Calculated properties

Crystal & Symmetry & Functional & Volume, as a learned potential alone relaxes it [Å³ per atom] & Formation energy, as a learned potential alone relaxes it [eV per atom] & Energy above rivals, as a learned potential alone relaxes it [meV per atom] \\
\hline
Sr2Mg2Rh & P4/nmm & a learned potential, which relaxed it where DFT didn't & 33.76 & -0.172 & 73 \\
AgSb6PTe2 & P3m1 & a learned potential, which relaxed it where DFT didn't & 28.76 & 0.017 & 62 \\
Li4Ca3Ge2Bi2 & Immm & a learned potential, which relaxed it where DFT didn't & 22.46 & -0.674 & 54 \\
Al2RuMgLi2 & P-3m1 & a learned potential, which relaxed it where DFT didn't & 14.75 & -0.282 & 104 \\
TiCaLi2O4 & I-42m & the learned potential PET-MAD, at its own relaxed structure and not DFT's & 11.11 & -2.949 & 25 \\
Co2P & Fm-3m & a learned potential, which relaxed it where DFT didn't & 11.30 & -0.549 & -66 \\
La3B2N3 & P-1 & a learned potential, which relaxed it where DFT didn't & 16.41 & -1.046 & 230 \\
PdSrBa & P213 & a learned potential, which relaxed it where DFT didn't & 37.86 & -0.394 & 46 \\
CuRhLaH & P-6m2 & a learned potential, which relaxed it where DFT didn't & 15.72 & -0.444 & 77 \\
SnAgNa2 & Pmmm & a learned potential, which relaxed it where DFT didn't & 23.07 & -0.037 & 126 \\
Be4VC3 & R-3m & the learned potential PET-OMATPES, at its own relaxed structure and not DFT's & 7.32 & -0.311 & 63 \\
Sn2PbLa2 & P63/mmc & a learned potential, which relaxed it where DFT didn't & 32.00 & -0.606 & 205 \\
Tl2K & Fd-3m & a learned potential, which relaxed it where DFT didn't & 31.80 & -0.108 & 47 \\
BiPdBa & P213 & a learned potential, which relaxed it where DFT didn't & 31.26 & -0.756 & 81 \\
Ba3Ge2Te & Cmmm & a learned potential, which relaxed it where DFT didn't & 37.04 & -1.067 & 84 \\
Ca4Sb2N & I4/mmm & a learned potential, which relaxed it where DFT didn't & 25.79 & -1.096 & 68 \\
CuWO3 & R-3c & a learned potential, which relaxed it where DFT didn't & 10.59 & -1.583 & 188 \\
RhTi4C2 & I4/mmm & a learned potential, which relaxed it where DFT didn't & 12.57 & -0.763 & 49 \\
AlTi3N & Pm-3m & a learned potential, which relaxed it where DFT didn't & 13.90 & -0.946 & 51 \\
AuZrTe5 & P21/m & a learned potential, which relaxed it where DFT didn't & 30.28 & -0.424 & 67 \\
SnNbTa & Cmcm & a learned potential, which relaxed it where DFT didn't & 18.77 & -0.177 & 28 \\
Li2ReAl3 & P-3m1 & a learned potential, which relaxed it where DFT didn't & 14.27 & -0.164 & 97 \\
Be3NiTi2 & R-3m & a learned potential, which relaxed it where DFT didn't & 11.29 & -0.240 & 32 \\
Bi2Ag3Ba & P6/mmm & a learned potential, which relaxed it where DFT didn't & 27.08 & -0.142 & 254 \\
Sn2BeNb6 & P-62m & a learned potential, which relaxed it where DFT didn't & 17.87 & -0.191 & 73 \\
RhTi2B2 & Cmmm & a learned potential, which relaxed it where DFT didn't & 10.93 & -0.909 & 22 \\
LiCdIn2 & I4/mmm & the learned potential PET-MAD, at its own relaxed structure and not DFT's & 21.68 & -0.189 & 9 \\
BeTiC & P-6m2 & a learned potential, which relaxed it where DFT didn't & 8.58 & -0.643 & -8 \\
Bi4Ba4I3 & I4/mmm & the learned potential PET-MAD, at its own relaxed structure and not DFT's & 41.02 & -1.348 & 66 \\
NiCrTa2H4 & P4/mmm & a learned potential, which relaxed it where DFT didn't & 8.70 & -0.050 & 92 \\
NbCsO3 & P4mm & a learned potential, which relaxed it where DFT didn't & 17.58 & -2.670 & 60 \\
TcZrSc & I4mm & a learned potential, which relaxed it where DFT didn't & 19.82 & -0.207 & 40 \\